First-principles data

AlBP2 (C2/m) by DFT-r2SCAN (remark: doubtful: it includes the strain energy of another functional's geometry) → formation energy -0.3 eV per atom
Ti2GeO6 (C2) by PBE+U → volume 17 Å³ per atom